Computed values

a-Si3N4 slab terminated by NH2 (4.3 nm⁻²) and NH (4.3 nm⁻²), reaction C6H4N3* + H2 → benzotriazole + H* at a full inhibitor layer of benzotriazole (bound by benzotriazole + NH2* → C6H4N3* + NH3; 3.4 per nm²), 10 Pa gas pressure, 1.16 nm² cell
functional: transition-state theory on rev-vdW-DF2//r2SCAN+rVV10
remark: r2SCAN+rVV10 missed its lab check on layers' densities and losses; its edge-sharing tetrahedra may be unusually reactive; one patch of a glass that a learned potential made; the loss may only thin the layer; the slab has a lower form
common logarithm of the net per-site reaction rate in s⁻¹ at 150 °C, competition from other reactions ignored: -24.6
common logarithm of the net per-site reaction rate in s⁻¹ at 250 °C, competition from other reactions ignored: -19.5
common logarithm of the net per-site reaction rate in s⁻¹ at 350 °C, competition from other reactions ignored: -16.0
common logarithm of the net per-site reaction rate in s⁻¹ at 450 °C, competition from other reactions ignored: -13.5

amorphous TiO2 with 4.1 OH per nm², reaction O-H* + Ru(EtCp)2 → O-Ru(EtCp)* + EtCpH (Ru(EtCp)2 = bis(ethylcyclopentadienyl)ruthenium) at a full inhibitor layer of acetylacetone (enol) (bound by Hacac + OH* → C5H7O2* + H2O; 2.0 per nm²), 1.46 nm² cell, gas at 10 Pa
functional: transition-state theory on optB88-vdW//r2SCAN+rVV10
remark: not checked against measurements; from a constrained structure, not a true saddle; one patch of a glass that a learned potential made; with estimated vibrations
common logarithm of the net per-site reaction rate in s⁻¹ at 150 °C, competition from other reactions ignored: -20.9
common logarithm of the net per-site reaction rate in s⁻¹ at 250 °C, competition from other reactions ignored: -15.9
common logarithm of the net per-site reaction rate in s⁻¹ at 350 °C, competition from other reactions ignored: -13.6

amorphous SiO2 with 4.1 OH/nm², reaction O-[C3H9Si]* + Hf(MeCp)2Me2 → O-Hf(MeCp)2Me* + [C3H9Si]Me (Hf(MeCp)2Me2 = dimethylbis(methylcyclopentadienyl)hafnium) at a full inhibitor layer of (dimethylamino)trimethylsilane (bound by SiMe3(NMe2) + H* → SiC3H9* + C2H7N; 2.8 per nm²), less one molecule per cell,, 10 Pa gas pressure, 1.45 nm² cell
functional: transition-state theory on ωB97M-V//r2SCAN+rVV10
remark: not checked against measurements; a higher saddle may lie on the way; from a constrained structure, not a true saddle; one patch of a glass that a learned potential made; the slab has a lower form; with estimated vibrations
common logarithm of the net per-site reaction rate in s⁻¹ at 150 °C, competition from other reactions ignored: -31.6
common logarithm of the net per-site reaction rate in s⁻¹ at 250 °C, competition from other reactions ignored: -26.0
common logarithm of the net per-site reaction rate in s⁻¹ at 350 °C, competition from other reactions ignored: -22.2

clean W(110), reaction MoCl5 → MoCl4* + Cl* at a full inhibitor layer of 1-hexyne (bound by BuCCH → C6H9* + ½ H2; 5.4 per nm²), less one molecule per cell,, 10 Pa gas pressure, 1.48 nm² cell
functional: transition-state theory on r2SCAN+rVV10
remark: not checked against measurements; an unconfirmed saddle; other bonds change too; the adsorbed precursor is ionized, so this holds only at about one per cell; the inhibitors move aside, over an unknown barrier; the product can fall back, so it assumes a further step that takes 1 s; the top may be a constrained point on the way into the layer; with estimated vibrations
common logarithm of the net per-site reaction rate in s⁻¹ at 250 °C, competition from other reactions ignored: -5.1
common logarithm of the net per-site reaction rate in s⁻¹ at 400 °C, competition from other reactions ignored: -7.1
common logarithm of the net per-site reaction rate in s⁻¹ at 550 °C, competition from other reactions ignored: -8.3

bare (100) face of TiN, reaction ethanedithiol → C2H5S2* + H* (by S-H scission, with the H going to the surface's N; ethanedithiol = 1,2-ethanedithiol), 10 Pa gas pressure, 1.16 nm² cell
functional: transition-state theory on r2SCAN+rVV10
remark: this method missed its lab check on sticking probabilities; its electronic state is in doubt; the product can fall back, so it assumes a further step that takes 1 s
common logarithm of the net per-site reaction rate in s⁻¹ at 150 °C, competition from other reactions ignored: 2.8
common logarithm of the net per-site reaction rate in s⁻¹ at 250 °C, competition from other reactions ignored: 0.1
common logarithm of the net per-site reaction rate in s⁻¹ at 350 °C, competition from other reactions ignored: -2.1
common logarithm of the net per-site reaction rate in s⁻¹ at 450 °C, competition from other reactions ignored: -3.6

amorphous Al2O3 with 7.2 OH/nm², reaction O-[C3H7Cl2Si]* + MoO2Cl2 → O-MoOCl2(O[C3H7Cl2Si])* at a full inhibitor layer of trichloro(propyl)silane (bound by Si(nPr)Cl3 + H* → SiC3H7Cl2* + HCl; 2.7 per nm²), less one molecule per cell,, 10 Pa gas pressure, 1.11 nm² cell
functional: transition-state theory on ωB97M-V//r2SCAN+rVV10
remark: not checked against measurements; from a constrained structure, not a true saddle; one patch of a glass that a learned potential made; the product can fall back, so it assumes a further step that takes 1 s; the slab has a lower form; with estimated vibrations
common logarithm of the net per-site reaction rate in s⁻¹ at 250 °C, competition from other reactions ignored: -5.8
common logarithm of the net per-site reaction rate in s⁻¹ at 400 °C, competition from other reactions ignored: -7.7
common logarithm of the net per-site reaction rate in s⁻¹ at 550 °C, competition from other reactions ignored: -8.9

clean Ru(0001), reaction HfCp(NMe2)3 → Hf(C5H5)(NMe2)2* + NMe2* (HfCp(NMe2)3 = (cyclopentadienyl)tris(dimethylamido)hafnium) at a full inhibitor layer of benzenethiol (bound by PhSH → C6H5* + S* + ½ H2; 1.9 per nm²), 10 Pa gas pressure, 1.57 nm² cell
functional: transition-state theory on optB88-vdW//r2SCAN+rVV10
remark: not checked against measurements; from a constrained structure, not a true saddle; the inhibitors move aside, over an unknown barrier; the product can fall back, so it assumes a further step that takes 1 s; with estimated vibrations
common logarithm of the net per-site reaction rate in s⁻¹ at 150 °C, competition from other reactions ignored: -14.7
common logarithm of the net per-site reaction rate in s⁻¹ at 250 °C, competition from other reactions ignored: -15.8
common logarithm of the net per-site reaction rate in s⁻¹ at 350 °C, competition from other reactions ignored: -16.5

clean Mo(110), reaction SiH2(NEt2)2 → C8H21N2Si* + H* (by C-H scission; SiH2(NEt2)2 = bis(diethylamino)silane) at a full inhibitor layer of (dimethylamino)trimethylsilane (bound by SiMe3(NMe2) → SiC5H14N* + ½ H2; 2.0 per nm²), 10 Pa gas pressure, 1.54 nm² cell
functional: transition-state theory on optB88-vdW//r2SCAN+rVV10
remark: not checked against measurements; assumes that the H is carried off; the inhibitors move aside, over an unknown barrier; with estimated vibrations
common logarithm of the net per-site reaction rate in s⁻¹ at 150 °C, competition from other reactions ignored: -6.2
common logarithm of the net per-site reaction rate in s⁻¹ at 250 °C, competition from other reactions ignored: -5.6
common logarithm of the net per-site reaction rate in s⁻¹ at 350 °C, competition from other reactions ignored: -5.2

clean Cu(111), reaction PhSH → SH* + C6H5* (PhSH = benzenethiol), 10 Pa gas pressure, 0.88 nm² cell
functional: transition-state theory on r2SCAN+rVV10
remark: this method missed its lab check on sticking probabilities; the product can fall back, so it assumes a further step that takes 1 s; with estimated vibrations
common logarithm of the net per-site reaction rate in s⁻¹ at 150 °C, competition from other reactions ignored: 1.8
common logarithm of the net per-site reaction rate in s⁻¹ at 250 °C, competition from other reactions ignored: -0.3
common logarithm of the net per-site reaction rate in s⁻¹ at 350 °C, competition from other reactions ignored: -2.5
common logarithm of the net per-site reaction rate in s⁻¹ at 450 °C, competition from other reactions ignored: -4.0

amorphous Ta2O5 with 4.7 OH/nm², reaction Hf(NMe2)4 → Hf(NMe2)3* + NMe2* (Hf(NMe2)4 = tetrakis(dimethylamido)hafnium), 10 Pa gas pressure, 1.27 nm² cell
functional: transition-state theory on rev-vdW-DF2//r2SCAN+rVV10
remark: this method missed its lab check on sticking probabilities; crowded by its periodic images; one patch of a glass that a learned potential made; the product can fall back, so it assumes a further step that takes 1 s; the slab has a lower form; with estimated vibrations
common logarithm of the net per-site reaction rate in s⁻¹ at 150 °C, competition from other reactions ignored: -3.3
common logarithm of the net per-site reaction rate in s⁻¹ at 250 °C, competition from other reactions ignored: -5.4
common logarithm of the net per-site reaction rate in s⁻¹ at 350 °C, competition from other reactions ignored: -7.7
common logarithm of the net per-site reaction rate in s⁻¹ at 450 °C, competition from other reactions ignored: -9.4

amorphous HfO2 with 6.7 OH/nm², reaction [C6H6N]* + HfI4 → I* + [C6H6N]HfI3 at a full inhibitor layer of aniline (bound by aniline + OH* → C6H6N* + H2O; 4.2 per nm²), 10 Pa gas pressure, 1.19 nm² cell
functional: transition-state theory on HSE06-D3(BJ)//r2SCAN+rVV10
remark: not checked against measurements; from a constrained structure, not a true saddle; one patch of a glass that a learned potential made; with estimated vibrations
common logarithm of the net per-site reaction rate in s⁻¹ at 150 °C, competition from other reactions ignored: -8.0
common logarithm of the net per-site reaction rate in s⁻¹ at 250 °C, competition from other reactions ignored: -6.9
common logarithm of the net per-site reaction rate in s⁻¹ at 350 °C, competition from other reactions ignored: -6.1

Si(100)-2×1:Cl, with a single Cl on every dimer atom, reaction Cl* + PH2(tBu) → PH(tBu)* + HCl (PH2(tBu) = (tert-butyl)phosphine), 10 Pa gas pressure, 1.18 nm² cell
functional: transition-state theory on rev-vdW-DF2//r2SCAN+rVV10
remark: this method missed its lab check on sticking probabilities; a higher saddle may lie on the way; the saddle may be that of another motion
common logarithm of the net per-site reaction rate in s⁻¹ at 150 °C, competition from other reactions ignored: -11.6
common logarithm of the net per-site reaction rate in s⁻¹ at 250 °C, competition from other reactions ignored: -9.7
common logarithm of the net per-site reaction rate in s⁻¹ at 350 °C, competition from other reactions ignored: -8.4
common logarithm of the net per-site reaction rate in s⁻¹ at 450 °C, competition from other reactions ignored: -7.4